Computed values

formula & system & method & remark & result \\
\hline
Si0.5Ge0.5(100)-(2×1), with one H on each dimer atom, after replacing 3.3 H per nm² by I & reaction H(surface) + 1/2 I2(g) → I(surface) + 1/2 H2(g), 1.23 nm² cell & rev-vdW-DF2//r2SCAN+rVV10 & r2SCAN+rVV10 missed its lab check on metals; one random arrangement of the alloy & mean reaction energy (from zero up to this coverage) -1.02 eV \\
initially clean Al(100) after adsorption of 0.8 Cl atoms per nm² & reaction Cl(g) → Cl(surface), 1.27 nm^2 surface supercell & RPBE//r2SCAN+rVV10 & r2SCAN+rVV10 missed its lab check & mean reaction energy (from zero up to this coverage) -3.05 eV \\
AlN(10-10), with one OH on each top Al and one H on each top N, after replacing 6.5 OH per nm² by F & reaction OH(surface) + 1/2 F2(g) → F(surface) + 1/2 O2(g) + 1/2 H2(g), 0.93 nm^2 surface supercell & RPBE//r2SCAN+rVV10 & not checked against measurements; the starting surface has a lower form & mean reaction energy (from zero up to this coverage) -0.87 eV \\
rearranged form of amorphous SiO2 with F, after adsorbing 5.5 HF per nm² & reaction HF(g) → HF(surface, split or whole), 1.45 nm² cell & HSE06//r2SCAN+rVV10 & not checked against measurements; a rebuilt layer, which a real surface needn't reach; one patch of a glass that a learned potential made & mean reaction energy (from zero up to this coverage) -0.62 eV; mean reaction energy (from 4.1 per nm² up to this coverage) -0.72 eV \\
Si(111) with one Cl on every top Si atom after Cl→F exchange of 0.9 per nm² & reaction Cl(surface) + 1/2 F2(g) → F(surface) + 1/2 Cl2(g), 1.15 nm^2 surface supercell & r2SCAN+rVV10 & this method missed its lab check on metals & mean reaction energy (from zero up to this coverage) -2.04 eV \\
initially clean Cu(111) after adsorption of 4.6 I atoms per nm² & reaction I(g) → I(surface), 0.66 nm^2 surface supercell & RPBE//r2SCAN+rVV10 & r2SCAN+rVV10 missed its lab check & mean reaction energy (from zero up to this coverage) -2.14 eV \\
hydroxylated β-Ga$_2$O$_3$(010) (terminal OH: 5.8 nm⁻², bridging OH: 5.8 nm⁻²) after 5.8 OH → Cl substitutions per nm² & reaction OH(surface) + HCl(g) → Cl(surface) + H2O(g), 1.37 nm^2 surface supercell & HSE06//r2SCAN+rVV10 & not checked against measurements & mean reaction energy (from zero up to this coverage) -0.35 eV; mean reaction energy (from 2.9 per nm² up to this coverage) -0.12 eV \\
amorphous InGaZnO$_4$ with OH (rearranged, 1.7 HCl adsorbed per nm²) & reaction HCl(g) → HCl(surface, split or whole), 1.16 nm^2 surface supercell & RPBE//r2SCAN+rVV10 & not checked against measurements; a rebuilt layer, which a real surface needn't reach; one patch of a glass that a learned potential made & mean reaction energy (from zero up to this coverage) -1.24 eV; mean reaction energy (from 0.9 per nm² up to this coverage) -1.13 eV \\